With r2SCAN+U, we obtain for Sr$_{4}$FeRuO$_{8}$ in Cmmm (for T = 600 K) a κ$_{ph}$ ∥ a of 2.2 W m-1 K-1, a b-axis lattice thermal conductivity of 1.9 W m-1 K-1 and a lattice thermal conductivity along [001] of 2.2 W m-1 K-1.
With r²SCAN, we obtain for Li$_{2}$PdP$_{2}$O$_{7}$ in Imma (for T = 300 K) a κ$_{ph}$ ∥ a of 4.7 W m-1 K-1, a b-axis lattice thermal conductivity of 7.1 W m-1 K-1 and a lattice thermal conductivity along [001] of 3.6 W m-1 K-1.
Calculations on NaSmS$_{2}$ in R$\bar{3}$m (for T = 300 K) with r²SCAN yield a κ$_{ph}$ ∥ a of 4.5 W m-1 K-1, a b-axis lattice thermal conductivity of 4.5 W m-1 K-1 and a lattice thermal conductivity along [001] of 1.9 W m-1 K-1.
With r2SCAN+rVV10, we obtain for CrTeS$_{4}$ in P2/m (for T = 300 K) a κ$_{ph}$ ∥ a of 15 W m-1 K-1, a b-axis lattice thermal conductivity of 20 W m-1 K-1 and a lattice thermal conductivity along [001] of 2.2 W m-1 K-1.